First-principles data

formula & symmetry & theory & remark & result & experiment \\
\hline
Sc2Si2O7 & P21/c & DFT (r2SCAN) & - & calculated minimum direct energy gap 5.39 eV & - \\
RbGeI3 (100) covered by CuAl (001), fit 3 & - & r²SCAN+rVV10 & this method failed a lab check: work of separation & work per unit area to separate the interface into two free surfaces 1.03 J m⁻² & - \\
RbNdO2 (0001) covered by Ni (111) & - & r²SCAN+rVV10 & this method failed a lab check: work of separation & work per unit area to separate the interface into two free surfaces 0.456 J m⁻² & - \\
LaSb (100) covered by CrB (010) & - & r²SCAN+rVV10 & - & work per unit area to separate the interface into two free surfaces 2.41 J m⁻²; minimum interfacial distance 2.41 Å; work function of CrB minus that of LaSb 0.301 eV & - \\
LiB3O5 (100)/CuGaS2 (110) stack & - & r²SCAN+rVV10 with HSE06 band edges & - & VBO (LiB3O5 relative to CuGaS2) -4.16 eV; CBO (LiB3O5 relative to CuGaS2) 2.07 eV & - \\
Sr2Si (100)/YFeO3 (110) stack & - & r²SCAN+rVV10 with HSE06 band edges & - & VBO (Sr2Si relative to YFeO3) 2.36 eV; CBO (Sr2Si relative to YFeO3) -0.482 eV & - \\
ZrSi/CdSe (0001) interface & - & r²SCAN with HSE06 band edges & this method failed a lab check: a barrier's change between two contacts on one III–V crystal; this method failed a lab check: a barrier's change between two nitrides or other such compounds on Si or Ge & φ_Bn -0.363 eV; φ_Bp 1.78 eV & - \\
Cr2O3 (0001) covered by cubic CdS (111)B, fit 2 & - & r²SCAN+rVV10 & - & work per unit area to separate the interface into two free surfaces 0.983 J m⁻²; minimum interfacial distance 2.22 Å; interfacial dipole shift 0.208 eV & - \\
GaAs (111)A covered by Na2S (111), fit 2 & - & r²SCAN+rVV10 & - & work per unit area to separate the interface into two free surfaces 0.496 J m⁻²; minimum interfacial distance 2.69 Å; interfacial dipole shift -2.25 eV & - \\
AgTcO4 (101) covered by Ti3AlC2 (0001) & - & r²SCAN+rVV10 & - & minimum interfacial distance 1.94 Å; interfacial dipole shift -0.0128 eV & - \\
ScNiSb (110) covered by SrO (100) & - & r²SCAN+rVV10 & - & work per unit area to separate the interface into two free surfaces 0.945 J m⁻²; minimum interfacial distance 2.02 Å; interfacial dipole shift -2.63 eV & - \\
Rh (001) in contact with LaInO3 (100) (orthorhombic perovskite structure) & - & r²SCAN+rVV10 & this method failed a lab check: a work of adhesion's change between two substrates & reversible work per unit area to separate the interface into two free surfaces 2.09 J m⁻²; W_ad (capped at 2γ_metal) 2.09 J m⁻²; wetting angle 109 degrees & - \\
Cu3Au(111) on Al2O3(100) (β-gallia structure) & - & r²SCAN+rVV10 & - & equilibrium interfacial distance d_0 2.63 Å & - \\
Al4C3 (0001) covered by Ag3Sn (100) & - & r²SCAN+rVV10 & this method failed a lab check: work of separation & work per unit area to separate the interface into two free surfaces 0.765 J m⁻² & - \\
GaGeTe (0001)/Tl2O (0001) stack & - & r²SCAN+rVV10 with HSE06 band edges & - & VBO (GaGeTe relative to Tl2O) 0.434 eV; CBO (GaGeTe relative to Tl2O) 0.275 eV & - \\
Ba2PbO4 (001) covered by HoTl (100) & - & r²SCAN+rVV10 & - & minimum interfacial distance 2.08 Å; interfacial dipole shift 1.14 eV & - \\
BaSeO4 (barium selenate) & Pnma & G0W0 with spin-orbit coupling & - & calculated E_g 7.48 eV & - \\
zinc-blende ZnSe & F-43m & hybrid DFT (HSE06) & - & calculated minimum direct energy gap 2.48 eV & band gap 2.58 eV (298 K) \\
CdGeAs2 (100)/Rb2PbCl6 (111) stack & - & r²SCAN+rVV10 with HSE06 band edges & - & VBO (CdGeAs2 relative to Rb2PbCl6) 1.92 eV; CBO (CdGeAs2 relative to Rb2PbCl6) 0.0979 eV & - \\
P63/mmc Co(10-10) on Pnma Sr2Ge(001) & - & r²SCAN+rVV10 with HSE06 band edges & this method failed a lab check: a barrier's change between two metals on one substrate & φ_Bn 0.425 eV; φ_Bp 0.358 eV & - \\
CaMgC2O6 (21-34) covered by Au (111) & - & r²SCAN+rVV10 & this method failed a lab check: work of separation & work per unit area to separate the interface into two free surfaces 0.528 J m⁻² & - \\
Pm-3m YPt3(110) on Imma BaPbO3(001) & - & r²SCAN+rVV10 with HSE06 band edges & this method failed a lab check: a barrier's change between two metals on one substrate & φ_Bn -0.886 eV; φ_Bp 1.40 eV & - \\
Fm-3m Pd(100) on P63/m Si3N4(10-10) & - & r²SCAN+rVV10 & this method failed a lab check: work of separation & work per unit area to separate the interface into two free surfaces 2.68 J m⁻² & - \\
NbSb2 (20-1) deposited on triclinic HfZrO4 (001) [baddeleyite (001)] & - & r²SCAN+rVV10 with HSE06 band edges & this method failed a lab check: a barrier's change between two metals on one substrate & φ_Bn 1.60 eV; φ_Bp 3.77 eV & - \\
Cu2CdSnTe4 (001) covered by YSe (100) & - & r²SCAN+rVV10 & this method failed a lab check: work of separation & work per unit area to separate the interface into two free surfaces 1.08 J m⁻² & - \\
K3Sb (0001) covered by MgV2O6 (201) & - & r²SCAN+rVV10 & - & work per unit area to separate the interface into two free surfaces 0.917 J m⁻²; minimum interfacial distance 2.62 Å; interfacial dipole shift 4.08 eV & - \\
Cu3Sn (001) deposited on CuAlSe2 (101) & - & r²SCAN+rVV10 with HSE06 band edges & this method failed a lab check: a barrier's change between two metals on one substrate & φ_Bn 1.26 eV; φ_Bp 1.05 eV & - \\
LiC (011) covered by Al (100), fit 4 & - & r²SCAN+rVV10 & - & minimum interfacial distance 2.01 Å; interfacial dipole shift 1.99 eV & - \\
BiCuS2 (001) covered by Ir (111) & - & r²SCAN+rVV10 & - & minimum interfacial distance 2.27 Å; interfacial dipole shift 0.392 eV & - \\
CoGe (110) deposited on Na2Se (111) & - & r²SCAN+rVV10 with HSE06 band edges & this method failed a lab check: a barrier's change between two metals on one substrate & φ_Bn 1.14 eV; φ_Bp 1.80 eV & - \\
cubic CdS (110)/Sb2Se3 (100) stack & - & r²SCAN+rVV10 with HSE06 band edges & - & VBO (CdS relative to Sb2Se3) -0.577 eV; CBO (CdS relative to Sb2Se3) 0.192 eV & the interface of CdS with Sb2Se3: conduction band offset 0.01 eV (Sb2Se3's edge is the higher, film, from valence band offset and separately derived band gaps, HAXPES Kraut method) \\
PbHfO3/SrHfO3 heterojunction on a (001) PbHfO3 substrate & - & a dielectric-dependent hybrid with spin–orbit coupling & this method failed a lab check: barrier for electrons & CBO (SrHfO3 relative to PbHfO3) 1.68 eV & - \\